DFT results

With GGA-PBE, we obtain for sodium replacing lithium in γ-AlLiO2 (on 1 of 8 sublattice sites) a lattice parameter a of 5.260 Å, a length of lattice vector c of 6.409 Å, an average distance from the impurity site to the 4 nearest atoms of 2.223 Å and a relative variation of the volume per atom of 2.906 %.
Measurements on the (001) surface of MgO (Fm-3m) find a surface energy of 1.2 J/m² ((001) face, extrapolated to 0 K, cleavage or contact angle). Calculations on the (001) MgO surface (8.4 Å thin film) with r²SCAN yield a surface energy of 1.10 J/m².
With r²SCAN, we obtain for the (001) surface of VO2(R) (4.2 Å thin film) a total magnetic moment per atom of 0.11 μB per atom.
With GFN1-xTB (tight binding), we obtain for Sn3Si5Ge4 (space group #157) a longitudinal sound velocity vl (polycrystalline) of 4.888 km/s, a polycrystalline shear wave velocity of 2.505 km/s and a Debye characteristic temperature from elastic data of 284.8 K.